The reaction Hf(NMe2)4 → C8H23HfN4* + H* (by C-H scission; Hf(NMe2)4 = tetrakis(dimethylamido)hafnium) at a full inhibitor layer of pyridine (bound by pyridine → C5H4N* + ½ H2; 4.7 per nm²) on bare (111) face of copper (1.48 nm² supercell, gas pressure 10 Pa) was studied in transition-state theory on optB88-vdW//r2SCAN+rVV10 (remark: not checked against measurements; the inhibitors move aside, over an unknown barrier; with estimated vibrations), where its Arrhenius activation energy of the reaction from the adsorbed state at 250 °C equals 2.69 eV, its log10 of the forward rate constant from the adsorbed state (s⁻¹) at 250 °C equals -16.0 and its log10 of the reactive sticking probability at 250 °C equals -28.3.
gaseous In(OH)3 (name: trihydroxoindium) was studied in binary-encounter-Bethe (BEB) theory on Hartree-Fock orbitals with an ωB97M-V threshold (remark: not checked against measurements), where its k$_{iz}$ (Maxwellian, T$_{e}$ = 2 eV) equals 1.4e-16 m³/s, its k$_{iz}$ (Maxwellian, T$_{e}$ = 3 eV) equals 1.3e-15 m³/s, its k$_{iz}$ (Maxwellian, T$_{e}$ = 5 eV) equals 9.8e-15 m³/s and its k$_{iz}$ (Maxwellian, T$_{e}$ = 10 eV) equals 5.5e-14 m³/s.
3C-SiC (F-43m) with N on 0.926% of the Si sites (4.5×10²⁰ cm⁻³) (periodic array of neutral dopants, at the undoped r2SCAN lattice, site symmetry 3m, no spin-orbit coupling) was studied in TASK on r2SCAN geometries (remark: not checked against measurements), where its rms electron–impurity matrix element times supercell volume at momentum transfer 1.44 Å⁻¹, 0.00 eV from the band edge equals 47 eV Å³.
the reaction SiClI* → SiI* + Cl* on Si-terminated ZrSi2(021) (axes c < a < b) was studied in RPBE//rev-vdW-DF2 (remark: not checked against measurements), where its ΔE$_{rxn}$ (species adsorbed separately) equals -0.85 eV.
Within HSE06 on r2SCAN geometries, an O atom (bonded to 2 Ga and 2 Zn; 3.20 Å from the defect) at an O vacancy holding one H (charge +1; as H on metal; the missing O was bonded to 1 Ga and 3 Zn; nearest metals Ga at 1.8 Å, Zn at 2.1 Å, Zn at 2.3 Å, Zn at 2.8 Å and Zn at 2.9 Å) in non-crystalline InGaZnO$_{4}$ formed by cooling at 270 kelvin per picosecond (remark: such values missed their lab check; a learned potential made the glass) is found to have a C_Q (e²qQ/h) of ¹⁷O of -2.69 MHz.
The initial uptake of MoCl5 after the inhibitor benzotriazole (100 Pa; a full layer wherever it stays) on bare Mo(110) versus amorphous SiO2 with 4.1 OH per nm² (precursor at 10 Pa) was studied in transition-state theory on rev-vdW-DF2//r2SCAN+rVV10 (no better than guessing on published processes) (remark: this method missed its lab check on sticking probabilities; first steps on ideal surfaces, not a film's selectivity; one patch of a glass that a learned potential made; the slab has a lower form; this approach missed its lab check on selectivity; uptake on Mo(110) may be too high; uptake on SiO2 may be too low), where its log10 uptake rate on Mo(110) minus log10 uptake rate on SiO$_{2}$ at 250 °C equals 5.7 and its log10 uptake rate on Mo(110) minus log10 uptake rate on SiO$_{2}$ at 400 °C equals 5.5.
the bimolecular gas-phase addition step H$_{2}$ + OsO$_{4}$ → OsO$_{2}$(OH)$_{2}$ was studied in CCSD(T)//ωB97X-D3(BJ) (remark: not checked against measurements; its basis overbinds saddles with such heavy atoms, so the barrier is probably too low), where its activation enthalpy ΔH‡ at 298 K for the singlet pathway from isolated reactants equals 104.5 kJ/mol.
Within r²SCAN, an O atom (bonded to 1 In, 1 Ga and 2 Zn; 4.00 Å from the defect) at an O vacancy (charge +2; the missing O was bonded to 2 In and 2 Zn; nearest metals Zn at 2.1 Å, In at 2.1 Å, In at 2.5 Å, Zn at 2.7 Å and Zn at 3.3 Å) in In-Ga-Zn oxide (amorphous, 1:1:2 metal atomic ratio) (remark: not checked against measurements; a learned potential made the glass; without the cell's charged background, about 0.2 eV higher per unit of positive charge; with the core hole its sign may differ) is found to have an initial-state ΔBE(O 1s) vs. the O mean in the defect-free film of -0.10 eV and an initial-state O 1s core-level shift (CLS) from the same atom's binding energy in the pristine structure of -0.27 eV.
Within r²SCAN, a Zn atom (bonded to 4 O; 3.84 Å from the defect) at interstitial H (charge -1; as H on metal; nearest metals Zn at 1.6 Å, Zn at 1.8 Å, In at 2.2 Å, Zn at 2.6 Å and Zn at 3.4 Å) in amorphous InZnO_x (In/Zn = 1/3) (remark: such values missed their lab check; a learned potential made the glass; usually not the lowest form at this charge; includes a lasting rearrangement of the glass) is found to have a ⁶⁷Zn quadrupolar coupling constant C_Q of 12.0 MHz and an EFG asymmetry parameter η of 0.67.
Within r²SCAN, Li$_\text{i}$-Al$_\text{Si}$ in diamond cubic Si (ground-state structure at each charge state q) is found to have a relaxation volume in charge state 0 of 10.8 Å^3, a rate of change of formation energy with (001) in-plane biaxial tensile strain at charge 0 of -83 meV/%, a strain sensitivity of the defect formation energy under [110] uniaxial tensile stress, signed minimum over orientations (q = 0) of -45 meV/% and a rate of change of the formation energy with uniaxial-stress tensile strain along [110], q = 0, highest value over orientations of -33 meV/%.
Within PBE0-D3(BJ)//ωB97X-D3(BJ), the dissociative attachment process e + TaH$_{2}$Cl$_{2}$ → Cl + TaH$_{2}$Cl⁻ in the gas phase (remark: not checked against measurements; a ground state's spin is unsure) is found to have a thermochemical reaction threshold ΔE(0 K) of 3.89 eV.
polar orthorhombic (Pca21) HfO2 with Al on 3.12% of the cation sites and Ta on 3.12% of the cation sites (stress-free, one quasi-random Hf30AlTaO64 cell, single domain, axis 1 the long one and 3 along the polarization as counted from fluorite) was studied in DFT-LDA (remark: not checked against measurements), where its piezoelectric coefficient e$_{33}$ equals -1.53 C m⁻², its piezoelectric coefficient e$_{31}$ equals -1.55 C m⁻², its piezoelectric coefficient e$_{32}$ equals -1.45 C m⁻², its piezoelectric coefficient e$_{15}$ equals -0.23 C m⁻² and its piezoelectric coefficient e$_{24}$ equals 0.71 C m⁻².
Within r2SCAN+rVV10, non-polar orthorhombic HfO$_{2}$ (space group Pbcn) doped with 6.25 cat.% Dy and charge-balanced by oxygen vacancies on 1.56% of oxygen sites (zero stress, one Hf$_{30}$Dy$_{2}$O$_{63}$ special quasirandom structure (SQS)) is found to have a Dy effective coordination number of 5.5, an average bond distance of Dy to its bonded neighbors of 2.244 Å, a Hf effective coordination number of 5.7, an average bond distance of Hf to its bonded neighbors of 2.078 Å, an O effective coordination number of 2.9 and an average bond distance of O to its bonded neighbors of 2.084 Å.
Within GGA-PBEsol, orthorhombic Pca2_1 Hf$_{0.5}$Zr$_{0.5}$O$_{2}$ with Y and Sc on 3.12% and 3.12% of the cation sites and compensating V_O on 1.56% of the O sites (fully relaxed (zero stress), one Hf$_{15}$Zr$_{15}$YScO$_{63}$ SQS realization, single ferroelectric domain, Voigt axes 1 ∥ long lattice vector and 3 ∥ P counted from fluorite) (remark: not checked against measurements) is found to have an elastic constant C$_{44}$ of 80 GPa, an elastic constant C$_{55}$ of 80 GPa and an elastic constant C$_{66}$ of 114 GPa.
the CoO + H channel of gas-phase Co(O)H dissociation was studied in r2SCAN-D4//ωB97X-D3(BJ) (remark: not checked against measurements), where its D_0 equals 2.54 eV.
W$_\text{Hf}$ in monoclinic ordered Hf$_{0.5}$Zr$_{0.5}$O$_{2}$ (#4) (atomically ordered alloy) was studied in HSE (remark: spin-orbit coupling matters here, and is left out; less sure for a partly filled d or f shell; the host's gap may be too narrow), where its (+/2+) charge transition level above the VBM equals 3.07 eV, its (+/2+) charge transition level below the CBM equals 2.67 eV, its (0/+) charge transition level above the VBM equals 3.44 eV, its (0/+) charge transition level below the CBM equals 2.30 eV, its (−/0) charge transition level above the VBM equals 4.73 eV and its (−/0) charge transition level below the CBM equals 1.01 eV.
the gas-phase dissociative electron attachment e⁻ + ZnCl(OEt) → Zn(OEt)⁻ + Cl was studied in PBE0-D3(BJ)//ωB97X-D3(BJ) (remark: not checked against measurements), where its thermochemical reaction threshold ΔE(0 K) equals 2.80 eV.
Within r2SCAN+rVV10, interstitial Cr in alpha-SnO (P4/nmm) (remark: this charge state isn't settled) is found to have a nearest-neighbour Cr–O distance, charge state 0 of 1.96 Å.
Within r2SCAN+rVV10, a 6-atom Cu cluster on TiN(111), with a full layer of O in the places of the next N, and H on one O in three (lowest form found, unreacted with the surface) (remark: this method missed its lab check; the intact adatom is only metastable; rests on an intact structure that is metastable against reacting with the surface; an idealized termination) is found to have a binding energy per atom relative to isolated adatoms (positive = bound) of 1.43 eV and a detachment energy of one atom to an isolated adatom of 1.96 eV.
Within r²SCAN, an O atom (bonded to 2 In and 1 Ga; 2.70 Å from the defect) at interstitial H (charge -1; as H on metal; nearest metals In at 1.9 Å, In at 2.0 Å, In at 2.2 Å, Zn at 2.9 Å and Ga at 3.2 Å) in amorphous In-Ga-Zn oxide (In:Ga:Zn = 2:2:1) (remark: not checked against measurements; a learned potential made the glass; usually not the lowest form at this charge; without the cell's charged background, about 0.2 eV higher per unit of positive charge; with the core hole its sign may differ) is found to have an initial-state ΔBE(O 1s) vs. the O mean in the defect-free film of -0.32 eV and an initial-state O 1s core-level shift (CLS) from the same atom's binding energy in the pristine structure of -0.35 eV.
Within RPBE//rev-vdW-DF2, H$_{2}$* decomposition into 2 H* over H-covered, Si-terminated tetragonal MoSi$_{2}$(112) (9.7 H/nm² before reaction) (slab cell with a surface area of 1.24 nm²) (remark: the barrier may be too high, as the path starts above the reactants' lowest state; the surface itself rearranges; the layer rearranges into a higher form than its reference, and a lower one may exist; DFT didn't follow the whole path; it binds differently on the clean surface) is found to have an E$_{TS}$(covered) − E$_{TS}$(clean), both relative to the gas phase of 0.78 eV.
oxygen-assisted abstraction Rh(CH$_{2}$CHCH$_{2}$)$_{3}$* + O* → Rh(CH$_{2}$CHCH$_{2}$)$_{2}$(CH$_{2}$CHCH)* + OH* on Rh(111) precovered with 5.1 O per nm² (slab cell with a surface area of 1.57 nm²) was studied in optB88-vdW//rev-vdW-DF2 (remark: the same calculation in rev-vdW-DF2 missed its lab check on clean surfaces' barriers; the clean surface's cell may differ in width), where its E$_{TS}$(covered) − E$_{TS}$(clean), both relative to the gas phase equals 0.35 eV.
the gas-phase protolysis Ni(CH2CHCH2)Cp + N2H4 → Ni(CH2CHCH2)(NH2NH) + CpH was studied in transition-state theory with Eckart tunneling on PW6B95-D3(BJ)//ωB97X-D3(BJ) (remark: the same calculation in ωB97M-V missed its lab check on rates), where its log10 of the high-pressure-limit rate constant (cm³ molecule⁻¹ s⁻¹) at 100 °C equals -30.3, its log10 of the high-pressure-limit rate constant (cm³ molecule⁻¹ s⁻¹) at 200 °C equals -26.9, its log10 of the high-pressure-limit rate constant (cm³ molecule⁻¹ s⁻¹) at 300 °C equals -24.7 and its log10 of the high-pressure-limit rate constant (cm³ molecule⁻¹ s⁻¹) at 400 °C equals -23.1.
Within r2SCAN+rVV10//rev-vdW-DF2, the reaction 3 Rh(acac)3(g) + 4 SiH3CH3(g) → Rh3Si4(s) + 9 CH3CCH(g) + 35/4 CH2CO(g) + 9/2 CO(g) + 12 H2(g) + 19/4 H2O(g) (acac: acetylacetonate) (remark: this method missed its lab check, putting depositions too far uphill) is found to have an electronic contribution to the reaction energy of 36.29 eV, a reaction free energy at 200 °C with each gas at 1 bar of 9.05 eV, a reaction free energy at 300 °C with each gas at 1 bar of 4.14 eV and a reaction free energy at 400 °C with each gas at 1 bar of -0.75 eV.
Within GGA-PBEsol, Cl substituting for Si at the Σ9 (221)[1-10] symmetric tilt grain boundary in fluorite CoSi2 (boundary loaded with 0.79 solute atoms per nm²) (remark: not checked against measurements) is found to have an E$_{seg}$ (best site, relative to the matching site in bulk CoSi$_{2}$, negative if bound) of -0.92 eV.
the gas-phase dissociation ZnMe(CF3) → Zn(CF3) + CH3 was studied in PBE0-D3(BJ)//ωB97X-D3(BJ) (remark: not checked against measurements), where its D_0 equals 3.04 eV.
Ba$_\text{Sc}$ in monoclinic ordered Sc$_{0.125}$Al$_{0.875}$N (#8) (atomically ordered alloy) was studied in r²SCAN (remark: the spin is unsure), where its number of unpaired electrons per defect of charge +2 equals 3, its number of unpaired electrons per defect of charge +1 equals 2, its number of unpaired electrons per defect of charge 0 equals 1, its number of unpaired electrons per defect of charge -1 equals 0.0, its Ba site-projected magnetic moment inside the PAW augmentation sphere, defect charge +2 equals 0.15 Bohr magnetons and its Ba site-projected magnetic moment inside the PAW augmentation sphere, defect charge +1 equals 0.12 Bohr magnetons.
a ferroelectric o-phase (Pca21) Hf$_{0.5}$Zr$_{0.5}$O$_{2}$ (001) layer between two grounded W (110) contacts (8 cation layers thick, ordered alloy, bcc W strained to match the film, abrupt interfaces, single domain, polarization relative to cubic fluorite, 1/2 extra O per outermost cation at the top interface, P pointing away from that interface) was studied in LDA on r2SCAN+rVV10 geometries (remark: not checked against measurements), where its change in electron barrier height at the top interface relative to the stoichiometric interface equals 0.05 eV.
Within rev-vdW-DF2//r2SCAN+rVV10, the reaction O(surface) + 1/2 S2(g) → S(surface) + 1/2 O2(g) on rearranged form of bare β-Ga2O3(010), after replacing 0.7 O per nm² by S (1.37 nm² slab cell) (remark: not checked against measurements) is found to have a mean differential reaction energy over the range from zero to this coverage of 0.38 eV.
Within ωB97M-V//ωB97X-D3(BJ), gaseous HfCp2(OMe)⁻ (anion of: bis(cyclopentadienyl)(methoxo)hafnium) (remark: more diffuse functions might bind the anion more; the ion is at best metastable) is found to have a ground-state spin multiplicity (2S + 1) of 1.
a system of two uncharged Ta atoms in free space (lowest state found, E$_{int}$/V$_{nn}$, with V$_{nn}$ the nuclear repulsion energy) was studied in scalar-relativistic r2SCAN (remark: not checked against measurements; lacks spin-orbit coupling, which matters here), where its screening function φ(1.8 Å) equals -1.24e-05 and its screening function φ(2 Å) equals -8.99e-05.
Within transition-state theory on r2SCAN+rVV10, the reaction NH3(g) + CH3* → NH2* + CH4(g) (exchange with a surface group; the molecule's H atom bonds to the surface group's C atom, and the rest of the molecule stays on the surface) at a surface Ga atom on H-terminated In$_{0.25}$Ga$_{0.75}$N(0001) apart from the reaction site (3/4 ML H, with an H-terminated Ga neighbour, 1.11 nm² supercell) (remark: not checked against measurements; one random arrangement of the alloy) is found to have a log rate (base 10, s⁻¹ per free site) with the gas at 1 Torr as the initial state, at 700 °C of 3.6, a log rate (base 10, s⁻¹ per free site) with the gas at 1 Torr as the initial state, at 900 °C of 3.4, a log rate (base 10, s⁻¹ per free site) with the gas at 1 Torr as the initial state, at 1100 °C of 3.3, a log10 of the rate constant in s⁻¹ from the adsorbed state at 700 °C of 5.8, a log10 of the rate constant in s⁻¹ from the adsorbed state at 900 °C of 7.0 and a log10 of the rate constant in s⁻¹ from the adsorbed state at 1100 °C of 7.8.